Simulation summary

Within transition-state theory on r2SCAN+rVV10, the reaction O-H* + HfCl4 → O-HfCl3* + HCl at a full inhibitor layer of butyltrihydroxysilane (bound by Si(nBu)(OH)3 + OH* → SiC4H11O3* + H2O; 4.2 per nm²) on non-crystalline HfO₂ with 6.7 surface OH groups per square nanometer (1.19 nm² supercell, gas pressure 10 Pa) (remark: not checked against measurements; an unconfirmed saddle; one patch of a glass that a learned potential made; other bonds change too; the reference layer relaxed to a lower form; with estimated vibrations) is found to have a log10 of the prefactor of the reaction from the adsorbed state in s⁻¹ at 250 °C of 11.4 and a log10 of the forward rate constant from the adsorbed state (s⁻¹) at 250 °C of 2.1.